When the reaction [C4H10O3P]H* + Ru(EtCp)2 → [C4H10O3P]Ru(EtCp)* + EtCpH (Ru(EtCp)2 = bis(ethylcyclopentadienyl)ruthenium) at a full inhibitor layer of butylphosphonic acid (bound by BuPO3H2 + OH* → PC4H10O3* + H2O; 3.3 per nm²) on a-HfO2 with a surface OH coverage of 6.7 per nm² (1.19 nm² cell) is calculated with r²SCAN+rVV10 (remark: not checked against measurements; from a constrained structure, not a true saddle; one patch of a glass that a learned potential made), the apparent barrier (transition state vs. separated reactants) is 2.04 eV and the activation energy Ea referenced to the adsorbed state is 2.82 eV.

We ran r2SCAN meta-GGA on a Ga atom (neighbours O at 1.82, 1.85 and 1.89 Å; nearest metal Zn at 3.16 Å; 1.84 Å from the defect) with the most spin in its sphere at an O vacancy (charge +1; the missing O was bonded to 2 In, 1 Ga and 1 Zn; nearest metals Ga at 1.8 Å, Zn at 2.3 Å, In at 2.4 Å, In at 3.1 Å and Ga at 3.7 Å) in reduced-density amorphous InGaZnO4 (ρ = 5.24 g cm⁻³) (remark: not checked against measurements; a learned potential made the glass; this method's Ga and In couplings were 30 to 70% too small in two measured radicals; the isotropic part lacks core polarization; this form is never the stable one in HSE06) and found that its A_iso(⁶⁹Ga) is 1971 MHz, its principal ⁶⁹Ga hyperfine coupling constant of smallest magnitude is 1909 MHz, its principal ⁶⁹Ga HFCC (middle in magnitude) is 1909 MHz and its largest-magnitude principal component of the gallium-69 hyperfine interaction is 2095 MHz.

When the reaction Ru(dmpd)2 → C14H21Ru* + H* (by C-H scission; Ru(dmpd)2 = bis(2,4-dimethylpentadienyl)ruthenium) on bare Ru(0001) (1.01 nm² cell, gas at 10 Pa) is calculated with transition-state theory on optB88-vdW//r²SCAN+rVV10 (remark: r2SCAN+rVV10 missed its lab check on sticking probabilities; crowded by its periodic images; the adsorbed molecule has a nearly broken bond), the log10 of the net rate per site in s⁻¹ at 150 °C, ignoring competing reactions is 4.2, the log10 of the net rate per site in s⁻¹ at 250 °C, ignoring competing reactions is 4.1, the log10 of the net rate per site in s⁻¹ at 350 °C, ignoring competing reactions is 4.1 and the log10 of the net rate per site in s⁻¹ at 450 °C, ignoring competing reactions is 4.1.

When the etch step (*O)3SiF + CF2(g) → (*O)2SiF-CF2-*O (CF2 inserting into the Si-O back bond) on α-cristobalite SiO2(101) with a surface fluorine density of 4.9 nm⁻² (1.63 nm² cell) is calculated with HSE06-D3(BJ)//r²SCAN+rVV10 with a ωB97M-V cluster correction (remark: not checked against measurements), the ΔE_ads prior to reaction (< 0 when bound) is -0.19 eV and the ΔE_rxn from isolated reactants to product is -0.43 eV.